## BeF4Sr (space group P21/c, monoclinic)
r2SCAN results
electrons per atom (filled shells, F 2p): 5.7
band centre from the valence band top (filled shells, F 2p): -1.39 eV

## Ga4IrZn (space group I4/mcm, tetragonal)
r2SCAN results
nearest neighbours (Ir–Zn): 2.47 Å
nearest neighbours (Ir–Ga): 2.63 Å

## Br2Ca2S (space group R-3m, rhombohedral)
r2SCAN+rVV10 results
mean Bader basin volume (Ca): 13.4 Å³
mean Bader basin volume (S): 33.6 Å³
mean Bader basin volume (Br): 39.7 Å³

## Ba2H8O8Pt (space group Pbca, orthorhombic)
HSE06 results
theoretical band gap: 4.40 eV

## B6CaRu2 (space group Immm, orthorhombic)
r2SCAN results
mean interband ε2 from 800 to 2500 nm: 36

## TaNb4Mo5 (space group P4/mmm)
r2SCAN results
permittivity at 633 nm (ε1): -3.5
permittivity at 633 nm (ε2): 19

## BCaFe (space group P4/nmm, tetragonal)
r2SCAN+rVV10 results
magnetic moment: 0.34 μB/atom

## Ca2CuIrO6 (space group C2/m, monoclinic)
HSE06 results
theoretical band gap: 1.44 eV

## C14H12CuN6O2S2 (space group P-1, triclinic)
r2SCAN+rVV10 results
mean Bader charge (Cu): 1.15 e
mean Bader charge (C): 0.44 e
mean Bader charge (O): -1.19 e
mean Bader charge (N): -1.37 e
mean Bader charge (H): 0.24 e
mean Bader charge (S): 0.16 e

## orthorhombic InO3Y
r2SCAN results
hole mass (along a): 0.77 m_e
hole mass (along c): 1.7 m_e
hole mass (along b): 3.0 m_e

## AgMgZn (space group Immm, orthorhombic)
r2SCAN results
nearest neighbours (Zn–Zn): 2.52 Å
nearest neighbours (Ag–Zn): 2.60 Å
nearest neighbours (Mg–Mg): 2.90 Å

## Al6AuGe4La2 (space group R-3m, rhombohedral)
r2SCAN results
formation energy: -0.55 eV/atom

## Ag2Pd8Rh (space group C2/m, monoclinic)
r2SCAN results
resistivity times mean free path along worst axis: 13.2 ×10⁻¹⁶ Ω m²
spin polarisation of current: 59 %

## Ba3Bi2O6 (space group P-1, triclinic)
r2SCAN results
shear modulus: 20.0 GPa
Young's modulus: 51.1 GPa
Poisson ratio: 0.28
density: 6.66 g/cm³
hydrostatic bulk modulus: 37.4 GPa
universal anisotropy index: 1.0

## BFeH2O10P2Sr (space group C2/c, monoclinic)
r2SCAN+U results
field gradient Vzz (H): 2.98 ×10²¹ V/m²
field gradient's asymmetry (H): 0.14
quadrupole coupling size (H): 0.206 MHz
highest NQR line (H): 0.162 MHz
field gradient Vzz (B): -0.45 ×10²¹ V/m²
field gradient's asymmetry (B): 0.96

## LiNb2OTe4Cl10 (space group P1)
r2SCAN+rVV10 results
magnetic moment: 0.00 μB/atom

## Y6RhBi2 (space group P-62m)
r2SCAN+rVV10 results
elastic constant (C11): 106 GPa
elastic constant (C12): 48.4 GPa
elastic constant (C13): 44.0 GPa
elastic constant (C33): 101 GPa
elastic constant (C44): 44.3 GPa

## FeMnZn2 (space group I4/mmm, tetragonal)
r2SCAN results
volume: 13.1 Å³/atom

## CoNi2 (space group Cmcm)
r2SCAN results
colour CIELAB (L*): 85
colour CIELAB (a*): 0.00
colour CIELAB (b*): -1
colour CIELAB (C*): 1

## Ti4NbFe (space group C2/m)
r2SCAN results
plasma frequency: 3.26 eV
rms Fermi velocity: 2.61 ×10⁵ m/s
resistivity times mean free path: 13.2 ×10⁻¹⁶ Ω m²
lowest plasma frequency: 2.57 eV
highest plasma frequency: 3.66 eV
resistivity times mean free path along best axis: 10.7 ×10⁻¹⁶ Ω m²

## CrK2Se4Zn2 (space group C2/m, monoclinic)
r2SCAN+rVV10 results
electron mass (along b): 0.56 m_e

## I5Li3Tl2 (space group C2/m, monoclinic)
r2SCAN+rVV10 shifted to the HSE06 gap results
refractive index at 589 nm (at 20° from c): 2.23
refractive index at 589 nm (along b): 2.25
refractive index at 589 nm (at 48° from a): 2.26

## C12H19NNiSi (space group P-1, triclinic)
r2SCAN+rVV10 results
electrons per atom (filled shells, Si 3p): 1.9
band centre from the valence band top (filled shells, Si 3p): -3.12 eV
electrons per atom (filled shells, C 2p): 3.0
band centre from the valence band top (filled shells, C 2p): -5.26 eV

## CaMg3Br8 (space group R-3m)
r2SCAN + spin-orbit coupling results
valence spin splitting: 0.00 meV
valence spin splitting coefficient α: 0.00 eV Å
conduction spin splitting: 0.00 meV
conduction spin splitting coefficient α: 0.00 eV Å